Task: estimate the r2SCAN+rVV10 result for a free-standing (111) film of 5 cation layers cut from monoclinic (P21/c) HfO2 (with 1 HCl taken up on each face per 49 Å² cell) (remark: not checked against measurements).
Answer: layer-averaged cation Bader charge (cation layer 1 from the surface, mean of top and bottom) 2.63 e, layer-averaged cation Bader charge (cation layer 2 from the surface, mean of top and bottom) 2.65 e and layer-averaged cation Bader charge (cation layer 3 from the surface, mean of top and bottom) 2.65 e

Task: estimate the ωB97M-V/SMD//B3LYP-D4 result for the aqueous cleavage of the Si-N bond of Si(OH)3-NH2 (a cluster model of silicon nitride) by NH2OH (by its O) (3 further explicit waters, etchant at 1 mol/L, associative path) (remark: this method missed its lab check; ωB97M-V's Si-N barriers are far below those from measured etch rates).
Answer: gas-phase electronic energy component of the Gibbs free energy of activation at 25 °C 0.4 kJ mol⁻¹, contribution of implicit solvation to the free energy of activation at 25 °C -29.0 kJ mol⁻¹, ΔZPVE term in ΔG‡ (25 °C) 22.4 kJ mol⁻¹, thermal correction to ΔH‡ at 25 °C (ZPE not included) -5.3 kJ mol⁻¹ and entropy correction (-TΔS) to the Gibbs activation energy at 25 °C 61.9 kJ mol⁻¹

Q: What does CCSD(T)//ωB97X-D3(BJ) give for the gas-phase dissociative electron attachment e⁻ + TaBr → Ta + Br⁻ (remark: not checked against measurements; a ground state's spin is unsure; an atom's spin-orbit lowering may be too small)?
A: The thermochemical threshold Eth(0 K) is 0.30 eV.

Task: estimate the r²SCAN result for Ru_Si in 4H-silicon carbide (P6₃mc, #186) (4H polytype, charge 0, on the Si site with 4 C at 1.89 to 1.90 Å, atom: C with 3 Si at 1.88 Å and 1 Ru at 1.98 Å, 2.0 Å from the defect).
Answer: ground-state Bader charge of C -2.21 e and shift in the QTAIM atomic charge of C from its value in the defect-free crystal 0.52 e

Q: What does r2SCAN+rVV10 give for Y-substituted rutile TiO₂ with interstitial lithium (8-f.u. supercell, 1 Y_Ti, 1 Li_i) (energetically most favorable arrangement found, stress-free (P1), referred to the ideal rutile cell with a ≤ b) (remark: not checked against measurements; undoped rutile TiO2 comes out much too soft; includes local shifts around the defects)?
A: The mean Ti polar displacement along the a axis is 0.041 angstrom, the avg. Ti polar shift ∥ b is 0.057 angstrom and the site-averaged Ti polar displacement δc is 0.020 angstrom.

Q: What does optB86b-vdW give for a parallel bilayer of H-MoTe2 in AbA AbA stacking (at +4% biaxial strain, sites lettered from the bottom, anions in capitals) (remark: not checked against measurements; sensitive to the choice of valence shells)?
A: The ΔE relative to AbA BcB stacking is 109.50 meV per unit cell and the spacing of the atomic planes bounding the van der Waals gap is 4.162 angstrom.

Q: What does r2SCAN+rVV10 give for a surface Co atom (bonded to 9 Co, and to 2 F of the adsorbate; 0.1 Å above the adsorbate-free surface's top heavy atom) beside reacted F2 (split into 2 × F (on Co)) on clean Co(0001) (θ = 1.19 nm⁻²) (remark: other products may be lower)?
A: The d_min(Co–Co) is 2.44 angstrom, the maximum Co–Co bond length is 2.60 angstrom and the Co–F bond length to the adsorbate is 2.06 angstrom.

Q: What does r²SCAN give for one H sitting in an O vacancy of amorphous In-Zn oxide having In:Zn = 2:1 (q = +1, H–In = 1.80 and 1.87 Å, nearest O at 2.81 Å from H) (remark: a learned potential made the glass; this method's wavenumbers just missed their lab check)?
A: The harmonic ν_max of H is 1813 1/cm and the net charge on H by Bader partitioning is -0.44 e.

Task: estimate the a collision-limit estimate on r2SCAN-D4//PBE0-D3(BJ) result for the gas-phase reaction [ZrH4]2 → 2 ZrH4 (remark: not checked against measurements).
Answer: log10 of the upper limit to the high-pressure-limit rate constant (s⁻¹) at 200 °C -4.5, log10 of the upper limit to the high-pressure-limit rate constant (s⁻¹) at 300 °C -0.9 and log10 of the upper limit to the high-pressure-limit rate constant (s⁻¹) at 400 °C 1.6

Task: estimate the r²SCAN result for N substituting for O, with extra H, close to the interface of amorphous Al₂O₃ with bixbyite-type In₂O₃(001) (7.2 Å from interface 1, on the bixbyite In₂O₃ side) (remark: one site in one model; the passivant doesn't stay bonded at the defect; not checked against measurements).
Answer: E_bind of H (isolated-atom reference, positive = stable against loss of the atom), same charge +2 with and without the atom 3.26 eV and E_bind of H (isolated-atom reference, positive = stable against loss of the atom), same charge +1 with and without the atom 3.90 eV

Task: estimate the HSE06 result for the B_Al–V_N pair in w-aluminum nitride (lowest formation energy configuration for each q) (remark: not checked against measurements).
Answer: lowest eigenvalue of the elastic dipole tensor in charge state -1, with the Fermi level at the VBM (positive for lattice expansion) -16.2 eV, P2 (principal elastic dipole components ordered P1 ≤ P2 ≤ P3, positive = expansive), q = -1, EF = E_VBM -0.5 eV and maximum eigenvalue of the elastic dipole tensor Pij for q = -1 and EF = E_VBM (positive = expansive) 6.9 eV

Q: What does r²SCAN give for interstitial oxygen at the coincidence interface joining Si-terminated CoSi₂(111) and N-terminated WC-type TaN(0001) (one solute per 0.86 nm² of interface, lattice-matched at 7:12 surface cells with a 10.9° twist, mismatch strain of -2.2% and -2.2% taken up by TaN) (remark: not checked against measurements; an idealized interface, with no sites tried inside the TaN; a lower structure may exist; the clean interface may be only metastable; the fracture surfaces are metastable; a lower, rearranged form isn't counted; the conductor would break within itself first)?
A: The ΔEFS of an interstitial solute, bulk CoSi₂ site to TaN fracture surface (negative if bound) is -2.13 eV.

Q: What does optB88-vdW on rev-vdW-DF2 geometries give for an ordered monolayer of the thiol C11H24S (R-SH → RS* + ½ H2, R = undecyl) on bare (100)-oriented TiN surface (remark: this kind of calculation missed its lab check)?
A: The molecular areal density of lowest energy per molecule (candidates 3.2, 3.74 and 4.48) is 4.48 molecules/nm².

Q: What does PBE0-D3(BJ)//ωB97X-D3(BJ) give for F⁺ fragment ion production via e⁻ + TiF₂Cl₂ → TiFCl₂ + F⁺ + 2e⁻ in the gas phase (remark: not checked against measurements)?
A: The thermochemical threshold Eth(0 K) is 22.81 eV.

Q: What does transition-state theory with Eckart tunneling on PW6B95-D3(BJ)//ωB97X-D3(BJ) give for the gas-phase abstraction Ru(cymene)(chd) + OH → Ru(cyclo[C(CH(CH3)2)CHCHC(CH2)CHCH])(chd) + H2O (chd: 1,3-cyclohexadiene, cymene: p-cymene) (remark: not checked against measurements; overstated, as the saddle lies below the reactants)?
A: The log10 rate constant (cm3 molecule-1 s-1, 100 °C, high-P limit) is -9.3, the log10 rate constant (cm3 molecule-1 s-1, 200 °C, high-P limit) is -9.2, the log10 rate constant (cm3 molecule-1 s-1, 300 °C, high-P limit) is -9.4 and the log10 rate constant (cm3 molecule-1 s-1, 400 °C, high-P limit) is -9.8.

Q: What does rev-vdW-DF2 give for MoI on tetragonal MoSi₂(112) with Si termination?
A: The net Bader charge of the adsorbate is -0.04 e, the work function change upon adsorption at one adsorbate per 1.24 nm² is 0.26 eV and the upper end of the adsorbate's harmonic vibrational spectrum is 261 1/cm.

Q: What does r2SCAN+rVV10 give for cubic zinc-blende GaN with 8.33% of the cations substituted by Mg and 8.33% by Hf (σ = 0, single SQS configuration, Ga₄₀Mg₄Hf₄N₄₈)?
A: The CN_eff(N) is 4.0 and the average bond length of N is 1.964 angstrom.

Task: estimate the B2GP-PLYP-D3(BJ)//ωB97X-D3(BJ) result for the gas-phase dissociative ionization e⁻ + AsH2I → AsH2⁺ + I + 2 e⁻ (remark: not checked against measurements).
Answer: thermochemical threshold Eth(0 K) 11.37 eV

Q: What does HSE06 ΔSCF on r2SCAN+rVV10 geometries give for a Si atom (in C4H12NSi; bonded to 2 H and N, and to O of the surface) of reacted SiH3(NEt2) (split into C4H12NSi (on Al and O) and H (on Al)) on pristine (0001) facet of α-phase Al₂O₃ (θ = 0.73 nm⁻²) (remark: not checked against measurements; other products may be lower)?
A: The core-level Si 2p3/2 binding-energy shift (relative to Si bonded to 3 H and N in gaseous SiH3(NEt2)) is 0.45 eV.

Q: What does r²SCAN give for a Zn atom (bonded to 5 O; 3.62 Å from the defect) at an O vacancy (charge 0; the missing O was bonded to 4 In; nearest metals In at 1.7 Å, In at 2.3 Å, In at 2.6 Å, In at 2.7 Å and Ga at 3.4 Å) in amorphous mixed oxide of indium, gallium and zinc in the atomic proportions 10:1:1 (remark: such values missed their lab check; a learned potential made the glass; it may ionize in a larger cell)?
A: The ⁶⁷Zn NQCC (C_Q) is 15.8 MHz and the ηQ is 0.68.

Q: What does HSE06 + one-dimensional multiphonon theory give for interstitial Pt in wurtzite GaN (P63mc) (net spin 1 μB at charge +1 and 0 μB at charge 0) (remark: other routes probably dominate; depends on where the coupling is taken; such values missed their lab check badly, and real capture can be far faster)?
A: The σn (direct multiphonon, 300 K, q = +1) is 3.1e-23 cm², the σn (direct multiphonon, 150 K, q = +1) is 2.3e-24 cm², the σn (direct multiphonon, 450 K, q = +1) is 3.4e-22 cm², the direct multiphonon electron capture coefficient at 300 K for the defect in charge state +1 is 8.1e-16 cm³/s and the local Arrhenius activation energy of the electron-capture cross-section σn at about 300 K, trap charge +1 before capture is 0.14 eV.

Q: What does HSE06 give for N_O in hexagonal lanthanum oxide (P-3m1, #164) (charge 0, spin 1/2, on the O site with 6 La at a mean 2.73 Å, about D3d symmetry, nucleus: La with 6 O at 2.35 to 2.73 Å and 1 N at 2.76 Å, 2.76 Å from the atom with the most spin, mean of 6 alike) (remark: the isotropic part lacks core polarization)?
A: The isotropic part of the ¹³⁹La hyperfine tensor is 4.44 MHz and the anisotropic ¹³⁹La hyperfine coupling constant b (A∥ = a + 2b) is 9.59 MHz.

Task: estimate the r2SCAN+rVV10 result for a Ru atom (bonded to 8 C) of intact adsorbed RuCpEt(CO)2 on (0001) face of ruthenium with 25% of its hcp hollows filled by oxygen in a 2×2 superstructure (θ = 0.99 nm⁻²) (remark: at best metastable, as a reacted form is lower).
Answer: smallest bonded Ru–C distance 1.96 angstrom, d_max(Ru–C) 2.38 angstrom and height along the surface normal, measured from the adsorbate-free slab's topmost heavy atom 1.4 angstrom

Task: estimate the CCSD(T)//PBE0-D3(BJ) result for the gas-phase reaction ZnMe2(PH3) → ZnMe2 + PH3 (remark: not checked against measurements; a ligand is only loosely held).
Answer: BDE at 298 K 6.7 kJ mol⁻¹

Task: estimate the PBEsol on r2SCAN geometries result for Mo dissolved interstitially in amorphous silicon nitride SiN:H with 20% H (ground-state site in each structural model, averaged over models) (remark: not checked against measurements; the glass is a bond-switching model; this method may prefer other sites).
Answer: transition level ε(2+/1+) measured from the VBM 0.91 eV and transition level ε(1+/0) measured from the VBM 1.31 eV

Task: estimate the LDA result for Zr-substituted perovskite SrTiO₃ (1 Zr on Ti sites per 4 formula units) (stress-free, space group P1, pseudocubic axes a ≤ b ≤ c, single domain at 0 K and fixed strain) (remark: the same calculation in r2SCAN+rVV10 missed its lab check; the cell is polar, so this may be a frozen ferroelectric's response; omits the quantum motion that keeps real SrTiO3 non-polar).
Answer: minimum principal static relative permittivity 54.4, intermediate principal static dielectric constant 190 and static dielectric constant εs (largest principal component) 339

Task: estimate the PBEsol on rescaled r2SCAN geometries result for a free-standing 0.9 nm thick (010) film of orthorhombic platinum silicide (PtSi) (Pnma, #62) (5-layer slab at 300 K, current in the [100] direction) (remark: not checked against measurements).
Answer: ballistic conductance per unit width for a Fermi level shift of -0.2 eV 5.03 G₀/nm, ballistic conductance per unit width for a Fermi level shift of -0.1 eV 4.74 G₀/nm, ballistic conductance per unit width for a Fermi level shift of +0.1 eV 4.38 G₀/nm and ballistic conductance per unit width for a Fermi level shift of +0.2 eV 4.72 G₀/nm

Q: What does r2SCAN+rVV10 give for the reaction Si-H + HF → Si-F + H2 of one molecule with one Si-H bond in hydrogenated a-SiC containing 42 atom % H (Si₄₀C₄₄H₆₀ supercell) (for one typical Si–H bond of length 1.49 Å, with Si bound to 2 H and 2 C and the departing H bound to 1 Si) (remark: not checked against measurements; the glass is a bond-switching model)?
A: The energy of the unreacted molecule adjacent to the bond vs. the isolated molecule and guest-free glass is -0.43 eV.

Q: What does r²SCAN give for an In atom (bonded to 4 O; to 5 O without the defect; 3.62 Å from the defect) at an O vacancy holding one H (charge -1; as H on metal; the missing O was bonded to 2 In and 1 Zn; nearest metals In at 1.9 Å, Zn at 2.2 Å, In at 2.2 Å, Ga at 3.3 Å and Ga at 3.6 Å) in amorphous InGaZnO4 (remark: not checked against measurements; a learned potential made the glass; it may ionize in a larger cell; metals trap two of the electrons, and in HSE06 such forms are almost never as stable as charge +1; includes a lasting rearrangement of the glass; without the cell's charged background, about 0.2 eV higher per unit of positive charge; with the core hole its sign may differ)?
A: The In 1s binding energy shift in the initial-state approximation, relative to the In mean in the pristine film is -0.09 eV and the defect-induced initial-state shift in the In 1s binding energy of the same atom is -0.16 eV.

Task: estimate the rev-vdW-DF2 result for the bond scission of adsorbed CHNH that gives CH* and NH* on the Si-terminated (111) surface of NiSi₂ (remark: the surface itself rearranges).
Answer: dTS(C-N), breaking bond 2.25 angstrom, magnitude of the TS imaginary frequency with the slab atoms held fixed 397 1/cm, net atomic Bader charges summed over the adsorbate in the transition state -2.19 e and ZPE difference between transition state and initial state -0.09 eV

Task: estimate the PBEsol result for Rh_Ge in diamond-cubic germanium (Fd-3m, #227) (charge state -1) (remark: rough, as its electronic state depends on the k-points; the host's gap nearly or wholly closes in this functional; the force constants are rough; sensitive to a small gap between the defect's levels).
Answer: Rh–Ge bond-stretching force constant (4 nearest Ge neighbours) 9.5 eV/Å²

Task: estimate the one-shot HSE06 on r2SCAN+rVV10 orbitals and geometries result for an isolated TiO₂(101) slab of 4 cation layers cleaved from bulk anatase (I41/amd) (2×1 surface supercell (39 Å²), each surface carrying 2 substitutional NH on O sites) (remark: not checked against measurements).
Answer: surface energy (mean of both faces, relative to the crystal and free NH3 and H2O at 0 K) 1.3 J/m2 and surface functionalization energy per O replaced by NH (from the bare film, reactant NH₃, byproduct H₂O, negative if downhill) 0.867 eV